DFT-PBEsol gives Pb2LaNbS3O3 [Pmm2] (remark: doubtful: the cell and its end members may not have kept one structure) an alloy formation enthalpy from the Pmm2 parent compounds Pb2LaNbO6 and Pb2LaNbS6 of -51.72 meV per atom.